Computed values

a CuInP2S6-type monolayer of AgScP2Se6, relaxed from a polar start, dipole pointing up | r2SCAN+rVV10 (remark: not checked against measurements; it has no polar well) | thickness between its outer atomic planes 3.51 Å | electrostatic potential step (vacuum above minus below) 0.002 V
α-In2Se3-type In2S2Se QL, atomic order S-In-Se-In-S (bottom first), relaxed from a polar starting structure with the fourfold-coordinated metal at the bottom and the sixfold-coordinated one on top | r2SCAN+rVV10 (remark: not checked against measurements; another form is lower than the polar one) | thickness between its outer atomic planes 6.55 Å | height of the middle anion above the metals' mean 0.386 Å | out-of-plane 2D polarization (positive upward) -13.01 pC/m | electrostatic potential step (vacuum above minus below) -1.469 V